Computed values

Formula & Symmetry & System & Functional & Remark & Result \\
\hline
trigonal Ga$_2$AlN$_2$P & P3m1 & - & TPSS & - & DOS near E$_F$ (about ±0.4 eV) 0.084 states/eV per atom \\
triclinic scandium thiophosphate & P$\bar{1}$ & - & HSE06+D3 & - & calculated bandgap 2.87 eV \\
Rb3KZn2SnPb & Pm, monoclinic & - & r2SCAN & - & m$_e$* 0.54 m₀ \\
TaNbRu6 & I4/mmm & Pb substituting for Ta, 1 in 4 & HSEsol & - & DOS near E$_F$ (about ±0.4 eV) 0.871 states/eV per atom \\
orthorhombic Y$_2$Pd$_3$AgAl$_4$ & C222 & $\mathrm{Pt_{Pd}}$ center (4-fold site), 1 of 9 replaced & PBEsol & - & substitution energy E$_{sub}$ -0.45 eV \\
rhombohedral Na$_2$MnSnBr$_6$ & R3 & - & r2SCAN & - & maximum spin magnetic moment on a single atom 4.601 μ_B \\
tetragonal SnCdSe$_2$(110) & P4/mmm & 8.7 Å thick film & PBEsol & - & workfunction 4.21 eV \\
MgHfSb & P4/nmm & - & PET-MAD-S 1.6 (machine-learned potential) & - & lowest q = 0 optical phonon frequency ν$_{opt}$ (minus sign if imaginary) 90.08 cm-1 \\
orthorhombic AuAg$_{14}$Bi & Amm2 & neutral $\mathrm{Bi_{Ag}}$ center (site 5 of 7), 32-atom cell, chemical potentials of the pure elements & r2SCAN+SOC & doubtful: it includes the strain energy of another functional's geometry & formation energy 0.53 eV \\
triclinic Ag$_3$Hg$_2$In$_3$Te$_6$Se$_2$ & P1 & - & r2SCAN & - & average volume per atom 32.9 Å3/atom \\
tetragonal MgCdSi$_2$P$_4$ & I$\bar{4}$ & $\mathrm{B_{Si}}$ center (site 1 of 2), 1 of 8 replaced & PBEsol & - & substitution energy E$_{sub}$ 1.50 eV \\
trigonal MoSi$_7$C$_8$ & P3m1 & $\mathrm{B_{C}}$ center (site 2 of 8), B doping level: 4.17% & r2SCAN & - & DOS near E$_F$ (about ±0.4 eV) 0.153 states/eV per atom \\
tetragonal BaAg$_2$GaSn & P4/nmm & $\mathrm{Mg_{Sn}}$ center, Mg doping level: 25% & PBEsol & doubtful & DOS near E$_F$ (about ±0.4 eV) 0.494 states/eV per atom \\
In2Ga2Al3N7 & Cm & Ge substituting for Al (site 3 of 3), 1 in 6 & TASK & - & calculated largest energy gap near the Fermi level 1.852 eV; calculated energy gap between occupied and unoccupied states 0.000 eV \\
monoclinic Ag$_4$GaSn & C2/m & neutral $\mathrm{Sn_{i}}$ center, 24-atom cell, chemical potentials of the pure elements & PBEsol & - & formation energy 1.36 eV \\
hexagonal BaLaZn$_4$ & P6/mmm & $\mathrm{Ca_{Ba}}$ center, Ca doping level: 25% & WC & - & DOS near E$_F$ (about ±0.4 eV) 0.720 states/eV per atom \\